{"compound": "RbCo3O6", "space_group": "C2/m", "system": "+1% biaxial strain parallel to (010)", "method": "DFT-PBEsol", "mean atomic volume [Å3/atom]": 13.5}